We ran r2SCAN+rVV10 on a non-defective Si-O bond near the interface of a nitrided SiO2 layer on Si(001) (0.9 Å into the amorphous SiO2 from interface 1, total charge 0, reaction: among the atoms of Si-O + H2O, a step that breaks O-H and forms Si-O and O-H) (remark: one path at one site in one model; a more direct path may be much lower; a higher saddle may be missing; not checked against measurements) and found that its ΔETS vs. neutral site + H2O(g) is 1.65 eV.
We ran DFT-r2SCAN on W substituting for Ni at the Σ5 (310)[001] symmetric tilt grain boundary in fluorite NiSi2 (1 solute atom per 0.92 nm²) (remark: not checked against measurements; may depend strongly on the coverage; the fracture surfaces are metastable; the cut leaves faces that lie above the crystal's plain ones) and found that its ΔW_sep per solute atom (Rice-Wang), solute at the most stable site of either fracture surface, negative for embrittlement is -0.04 eV, its areal change in separation energy caused by the solute, for the most favorable site on either fracture surface is -0.01 J m-2 and its FS segregation energy of the solute from a substitutional site in bulk NiSi2, minimum-energy site on either fracture surface (negative = bound) is -0.86 eV.